Calculated properties

Compound & Symmetry & Theory & Result \\
\hline
Ag2CdTiSe2Te2 & Fmm2 & HSE & formation energy -0.56 eV per atom \\
Li5Cu3 & P4/mmm & TM & density of states within about 0.2 eV of the Fermi level 0.382 states/eV per atom \\